With mBEEF, we obtain for Co1 Nb4 Rh3 (Fmm2) (remark: doubtful: it includes the strain energy of another functional's geometry) an alloy formation enthalpy from the Pmma parent compounds NbRh and NbCo of 22.66 meV per atom.